DFT results

- 3C-SiC, substitutional Hf impurity at the C site, charge state +2, off-site Hf (interstitial–vacancy-like), free-carrier scattering neglected, defect concentration 1×10²⁰ cm⁻³: r2SCAN + T-matrix and Boltzmann transport (remark: this method missed its lab check on dopants that give free carriers; the defect's scattering is probably a little low) average phonon-defect relaxation rate 1/τ at 2 THz, force-constant change only 0.59 ns⁻¹, average phonon-defect relaxation rate 1/τ at 3 THz, force-constant change only 3.6 ns⁻¹, average phonon-defect relaxation rate 1/τ at 4 THz, force-constant change only 16 ns⁻¹, average phonon-defect relaxation rate 1/τ at 6 THz, force-constant change only 280 ns⁻¹, average phonon-defect relaxation rate 1/τ at 8 THz, force-constant change only 230 ns⁻¹, average phonon-defect relaxation rate 1/τ at 12 THz, force-constant change only 210 ns⁻¹